Computed values

rev-vdW-DF2 gives pyrrole adsorbed on TiN(111), with a full layer of O in the places of the next N (adsorbed as the whole molecule, 1.08 per square nanometre) (remark: an idealized termination; a bond of the surface opens) a closest bonding distance of adsorbate C to surface Ti of 2.34 angstrom.